{"formula": "Na3P (sodium phosphide)", "sg": "#225", "xc": "PW91", "min. optical phonon freq. at Γ (imag. as negative) [1/cm]": 113.8}
{"formula": "Na4Br3Cl", "sg": "Pm-3m", "case": "at 2 GPa", "xc": "DFT (PBEsol)", "min. optical phonon freq. at Γ (imag. as negative) [1/cm]": 52.46, "average electronic part of the relative permittivity": 2.924, "orientationally averaged refractive index in the long-wavelength limit": 1.710, "birefringence (n_e − n_o)": 0.000}
{"formula": "Al3NP2", "sg": "#156", "case": "(0001) plane strained biaxially by +3%, remaining dimensions unchanged", "xc": "SevenNet-l3i5+D3(BJ) (machine-learned potential)", "min. optical phonon freq. at Γ (imag. as negative) [1/cm]": 90.20}
{"formula": "MgTaO3 (magnesium tantalum oxide)", "sg": "#221", "xc": "DFT (PBEsol)", "min. optical phonon freq. at Γ (imag. as negative) [1/cm]": -176.5}
{"formula": "CoCuAl intermetallic", "sg": "#69", "xc": "EAM (force field)", "remark": "doubtful: it relaxed to a cell whose proportions differ from the given one's by over 8%", "min. optical phonon freq. at Γ (imag. as negative) [1/cm]": -29.60}
{"formula": "YAlN2 (yttrium aluminum nitride)", "sg": "#166", "xc": "AM05", "min. optical phonon freq. at Γ (imag. as negative) [1/cm]": 175.8}
{"formula": "ordered Si0.5Ge0.5", "sg": "#40", "case": "uniaxial strain ε = +0.8% along [100]", "xc": "DFT (PBEsol)", "min. optical phonon freq. at Γ (imag. as negative) [1/cm]": 64.98}
{"formula": "1T-Li2MnO2", "xc": "SevenNet-l3i5 (machine-learned potential)", "min. optical phonon freq. at Γ (imag. as negative) [1/cm]": 192.7}
{"formula": "MnFeCo2Ni4 intermetallic", "sg": "#25", "xc": "MACE-MPA-0 (machine-learned potential)", "min. optical phonon freq. at Γ (imag. as negative) [1/cm]": 138.6}
{"formula": "Li2AgCl3", "sg": "Immm", "case": "+2.4% biaxial strain in the (100) plane, other dimensions held", "xc": "DFT (PBEsol)", "min. optical phonon freq. at Γ (imag. as negative) [1/cm]": 31.96, "average electronic part of the relative permittivity": 3.651, "orientationally averaged refractive index in the long-wavelength limit": 1.911}
{"formula": "spinel Y2CdS4", "sg": "#227", "case": "-1.5% (001) biaxial strain", "xc": "DFT (PBEsol)", "min. optical phonon freq. at Γ (imag. as negative) [1/cm]": 49.34}
{"formula": "ordered Zr0.25Ti1.75N", "sg": "#38", "case": "uniaxial strain ε = -3% along [001]", "xc": "PET-MAD-S 1.6 (machine-learned potential)", "min. optical phonon freq. at Γ (imag. as negative) [1/cm]": 117.9}